DFT results

CaH12O6I2 (space group P321) | SevenNet-l3i5 (machine-learned potential) | minimum optical phonon frequency ω<sub>min</sub> at the Γ point (imaginary modes negative): 41.65 cm-1
W4CoAg (space group R-3m) | PET-OMat-S (machine-learned potential) | minimum optical phonon frequency ω<sub>min</sub> at the Γ point (imaginary modes negative): -61.96 cm-1
wurtzite InN (space group P63mc), +2.25% shear strain between [11-20] and [0001] | PBE+D3(BJ) | minimum optical phonon frequency ω<sub>min</sub> at the Γ point (imaginary modes negative): 78.51 cm-1
Ge7C (space group Amm2) | GFN1-xTB (tight binding) | minimum optical phonon frequency ω<sub>min</sub> at the Γ point (imaginary modes negative): -95.80 cm-1
CoRu3Ge2Si2 (space group Pm) | MACE-MPA-0 (machine-learned potential) | minimum optical phonon frequency ω<sub>min</sub> at the Γ point (imaginary modes negative): 106.3 cm-1
tetragonal MoTiSr<sub>3</sub>O<sub>7</sub> (space group I4mm) | PET-OMat-S (machine-learned potential) | minimum optical phonon frequency ω<sub>min</sub> at the Γ point (imaginary modes negative): -48.85 cm-1
orthorhombic AlInMgO<sub>4</sub> (space group Imma) | SevenNet-0+D3(BJ) (machine-learned potential) | minimum optical phonon frequency ω<sub>min</sub> at the Γ point (imaginary modes negative): 94.83 cm-1
GaAlP2 (space group Pmc21) | PET-OMat-S (machine-learned potential) | minimum optical phonon frequency ω<sub>min</sub> at the Γ point (imaginary modes negative): 73.29 cm-1
trigonal SnSi<sub>5</sub> (space group P3m1) | PBEsol | minimum optical phonon frequency ω<sub>min</sub> at the Γ point (imaginary modes negative): 65.95 cm-1
O3-RhNaO<sub>2</sub> (space group R-3m), ε<sub>biax</sub> = +1.5% in the (0001) plane | PBEsol | minimum optical phonon frequency ω<sub>min</sub> at the Γ point (imaginary modes negative): 170.2 cm-1 | relative permittivity ε<sub>r</sub> (electronic contribution, averaged over directions): 7.010 | isotropically averaged refractive index n(λ → ∞): 2.648
tetragonal ordered InP<sub>0.5</sub>As<sub>0.5</sub> (space group P-4m2) | GFN1-xTB (tight binding) | minimum optical phonon frequency ω<sub>min</sub> at the Γ point (imaginary modes negative): 33.22 cm-1
SnGe2SiO8 (space group P2/m) | rigid-ion Morse (force field) | minimum optical phonon frequency ω<sub>min</sub> at the Γ point (imaginary modes negative): -118.1 cm-1